DFT results

compound	space group	system	functional	remark	result
hcp Cd	-	under uniaxial strain of +1.6% in the [0001] direction, other dimensions fixed	PET-OMat-S (machine-learned potential)	doubtful: it relaxed to a cell whose proportions differ from the given one's by over 8%	lowest Γ-point phonon frequency excluding acoustic modes (imaginary reported as negative) 28.07 1/cm
Al₄SbP₃	P4̄3m	-	PBEsol	-	G_VRH 40.06 GPa; Hill Young's modulus EH 102.2 GPa; highest zone-center phonon frequency of the computed cell 403.6 1/cm; excess enthalpy over a mechanical mixture of F4̄3m AlSb and F4̄3m AlP 59.38 meV atom⁻¹; Poisson's ratio (Voigt–Reuss–Hill average) 0.276; empirical Vickers hardness estimate 6.049 GPa
CoRuAl₂	P4/mmm	(1,1) superlattice	PBEsol	-	phonon resistivity ρph perpendicular to c at T = 300 K 9.895 μΩ·cm; phonon-limited resistivity along the c axis at 300 K 8.858 μΩ·cm; electron-phonon interaction constant lambda 0.225; conduction-electron mean free path at 300 K 12.28 nm
CuAu-I GaAlAs₂	-	under biaxial strain of +2.4% in the (110) plane	rev-vdW-DF2	-	volume per atom 23.9 Å³ per atom